First-principles data

[r2SCAN, Reuss's bound at 300 K] orthorhombic Ti2Pd2Au (space group #63): BR (300 K, r2SCAN) = 157.9 GPa
[r²SCAN] Zr2GaN (space group P63/mmc): V/N = 16.1 Å³ per atom
[HSE] monoclinic CdTeI (space group #12): computed direct band gap = 2.07 eV
[r²SCAN] LaPd2In2 (space group P21/m): shear modulus of elasticity = 14 GPa, Young's modulus of elasticity = 40 GPa
[r2SCAN+rVV10] orthorhombic AgPS (space group #62): computed energy band gap = 0.32 eV
[r2SCAN+U] tetragonal CaMg30VO32 (space group #123): V/N = 9.5 Å³ per atom
[r²SCAN] trigonal ordered Mg0.8Cd0.2Se(11-21) (space group #156) (remark: may be polar): E_surf = 0.53 J/m²
[r²SCAN] ErNi4P2 (space group P42/mnm): V/N = 12.5 Å³ per atom
[r²SCAN] Pb3SiO8 (space group P3221), (0001) surface: E_surf = 0.32 J/m²
[r²SCAN] monoclinic Sc5SiSe5 (space group #12): computed energy band gap = 0.00 eV
[r2SCAN with the gap of HSE06, with independent particles] monoclinic Zn2Te3O8 (space group #15): film extinction coefficient at 532 nm = 0.00, optical constant n of the film at a wavelength of 532 nm = 2.04
[r²SCAN] monoclinic LuPtF7 (space group #14): computed energy band gap = 2.87 eV
[r²SCAN] orthorhombic HoMnGe (space group #62) (remark: 4f moments left out): magnetic moment per atom = 0.00 μB per atom
[r²SCAN] monoclinic Ta6SiC3 (space group #11): shear modulus of elasticity = 113 GPa, Young's modulus of elasticity = 296 GPa
[r2SCAN, quasi-harmonic to first order] triclinic GaTiOF5 (space group #1): mean linear thermal expansion coefficient at 300 K from r2SCAN = 22.7 ppm/°C, average Grüneisen parameter at 300 K (r2SCAN) = 0.58, r2SCAN thermal pressure coefficient at 300 K = 1.50 MPa/K
[r2SCAN, from the optical spectrum] Y3Pt2Ga9 (space group Immm): ωp,intra = 4.02 eV
[r2SCAN+rVV10] CuGeSiP3 (space group Cm): E_form = -0.20 eV per atom
[perturbation theory (r2SCAN+U)] tetragonal CaCu2O4 (space group #88): electronic relative permittivity εel provided to AMSET = 7.9
[r²SCAN] rhombohedral Mg3In (space group #166): magnetic moment per atom = 0.00 μB per atom
[r²SCAN] orthorhombic LiLa4AlO8(111) (space group #65): E_surf = 1.03 J/m²
[HSE] BaAlBO4 (space group Cm): computed direct band gap = 6.10 eV
[r²SCAN] BiGa2S4 (space group P4/nnc): bulk elastic modulus = 25 GPa
[r²SCAN] perovskite NaMoO3 (remark: the magnetic order is undecided): maximum on-site magnetic moment = 0.09 μ_B, saturation magnetisation μ_0M_s = 0.03 T, modulus of the electron spin polarization P(EF) = 5 %, energy by which FM order is favored over the best competing order = 1 meV per magnetic atom
[r²SCAN] hexagonal Re3Rh(0001) (space group #194): work function φ = 4.90 eV